Computed values

According to r²SCAN+rVV10, ordered BeBr1.5Cl0.5 [Cm] has an electron mass parallel to the b-axis of 0.50 m₀, an effective electron mass at 5° to the c direction of 0.56 m₀ and a CB effective mass me* at 5° from the a* direction of 0.68 m₀.

At the r²SCAN+rVV10 level, SmBrClF [R3m] shows an electron eff. mass (ab plane) of 0.77 m₀ and an electron effective mass along c of 2.4 m₀.

At the r²SCAN+U level, CaV2(PO4)3 [C2] shows an electron mass parallel to the a-axis of 12 m₀ and an electron mass parallel to the b-axis of 31 m₀.

According to r²SCAN+rVV10, sodium silver osmium chloride (Na2AgOsCl8) [P2/m] has an electron effective mass along c of 2.1 m₀, an electron mass parallel to the b-axis of 16 m₀ and an effective electron mass along a* of 42 m₀.

According to r²SCAN+rVV10, strontium hafnium telluride (Sr2HfTe4) [Pbam] has an electron effective mass along c of 0.19 m₀, an electron mass parallel to the a-axis of 1.9 m₀ and an electron mass parallel to the b-axis of 4.4 m₀.

According to r²SCAN+U+rVV10, iron neptunium bromide (FeNpBr6) [P-31m] has an electron effective mass along c of 7.2 m₀.

According to DFT (r2SCAN), GeO2 [I41/amd] has an electron eff. mass (ab plane) of 0.29 m₀ and an electron effective mass along c of 0.32 m₀.

According to DFT (r2SCAN), scandium uranium oxide (Sc2UO6) [P4_2/mnm] has an electron eff. mass (ab plane) of 25 m₀.

According to r²SCAN+rVV10, sodium thallium indium chloride (NaTl2InCl6) [I4/m] has an electron eff. mass (ab plane) of 0.84 m₀ and an electron effective mass along c of 0.68 m₀.

At the DFT (r2SCAN) level, CaBi2S2F4 [I4/mmm] shows an electron eff. mass (ab plane) of 0.62 m₀ and an electron effective mass along c of 0.52 m₀.

At the r²SCAN+rVV10 level, potassium cerium hafnium sulfide (K3Ce3HfS8) [R-3m] shows an electron eff. mass (ab plane) of 0.65 m₀ and an electron effective mass along c of 2.0 m₀.

At the r²SCAN+rVV10 level, NdHoH2Cl4 [P-6m2] shows an electron eff. mass (ab plane) of 2.4 m₀ and an electron effective mass along c of 49 m₀.

At the r²SCAN+rVV10 level, EuLu2Se4 [Pnma] shows an electron mass parallel to the b-axis of 0.27 m₀, an electron effective mass along c of 0.69 m₀ and an electron mass parallel to the a-axis of 1.3 m₀.

At the DFT (r2SCAN) level, HfTiRh2Sb2 [Pm] shows a me* (⊥ ab) of 0.60 m₀, an electron mass parallel to the b-axis of 1.0 m₀ and an electron mass parallel to the a-axis of 1.1 m₀.

According to DFT (r2SCAN), RhSi2O(PO4)3 [P321] has an electron effective mass along c of 14 m₀.

At the DFT (r2SCAN) level, strontium iridium oxide (Sr6Ir5O15) [R32] shows an electron eff. mass (ab plane) of 25 m₀ and an electron effective mass along c of 21 m₀.

According to DFT (r2SCAN), MgV2Se4 [C2/m] has a CB effective mass me* at 10° from the a* direction of 1.6 m₀, an effective electron mass at 10° to the c direction of 3.3 m₀ and an electron mass parallel to the b-axis of 3.3 m₀.

At the DFT (r2SCAN) level, Na5AlO4 (pentasodium aluminate) [Pmmn] shows an electron mass parallel to the b-axis of 0.41 m₀, an electron mass parallel to the a-axis of 0.44 m₀ and an electron effective mass along c of 0.44 m₀.

At the r²SCAN+rVV10 level, SnTe2S6 [C2/m] shows an electron mass parallel to the b-axis of 0.20 m₀, a conduction-band effective mass at 26° from [101] of 0.25 m₀ and a conduction-band effective mass at 15° from [10−1] of 1.4 m₀.

At the r²SCAN+rVV10 level, PrHBr2 [R3m] shows an electron eff. mass (ab plane) of 1.8 m₀ and an electron effective mass along c of 1.5 m₀.

At the r²SCAN+rVV10 level, Cs3La2CeTe6 [C2/m] shows an electron mass parallel to the b-axis of 13 m₀ and an electron mass parallel to the a-axis of 13 m₀.

At the r²SCAN+rVV10 level, Cs2PbCl3F [Immm] shows an electron mass parallel to the b-axis of 0.15 m₀, an electron mass parallel to the a-axis of 1.4 m₀ and an electron effective mass along c of 4.2 m₀.

At the r²SCAN+rVV10 level, K3ErCl6 [P21/c] shows an effective electron mass at 10° to the ab-plane normal of 1.8 m₀, an electron mass parallel to the b-axis of 2.0 m₀ and an effective electron mass at 10° to the a direction of 2.5 m₀.

At the r²SCAN+U level, potassium manganese scandium fluoride (KMnScF6) [P-31c] shows an electron eff. mass (ab plane) of 0.73 m₀ and an electron effective mass along c of 0.92 m₀.

According to r²SCAN+U, brannerite-type manganese(II) metavanadate has an electron mass parallel to the b-axis of 1.4 m₀, a CB effective mass me* at 7° from the a* direction of 2.0 m₀ and an effective electron mass at 7° to the c direction of 5.8 m₀.

According to DFT (r2SCAN), Fr2NaAlF6 [R-3m] has an electron eff. mass (ab plane) of 0.42 m₀ and an electron effective mass along c of 0.40 m₀.

At the r²SCAN+rVV10 level, CsGdZnTe2Se [Cmcm] shows an electron mass parallel to the a-axis of 0.36 m₀, an electron effective mass along c of 0.77 m₀ and an electron mass parallel to the b-axis of 3.4 m₀.

At the DFT (r2SCAN) level, sodium indium gallium sulfide (Na4In3GaS8) [R-3m] shows an electron eff. mass (ab plane) of 0.38 m₀ and an electron effective mass along c of 0.51 m₀.

According to r²SCAN+rVV10, CsLi2HoI6 [R-3] has an electron eff. mass (ab plane) of 1.4 m₀ and an electron effective mass along c of 13 m₀.

At the r²SCAN+rVV10 level, thallium erbium selenide (TlErSe2) [R-3m] shows an electron eff. mass (ab plane) of 0.90 m₀ and an electron effective mass along c of 0.73 m₀.

According to r²SCAN+rVV10, CaAgSeBr [R-3m] has an electron eff. mass (ab plane) of 0.36 m₀ and an electron effective mass along c of 0.50 m₀.

According to r²SCAN+rVV10, C5H4O2N4 [P-1] has an effective electron mass at 19° to the c direction of 2.6 m₀, a conduction-band effective mass at 14° from [1−10] of 4.8 m₀ and a conduction-band effective mass at 15° from [111] of 14 m₀.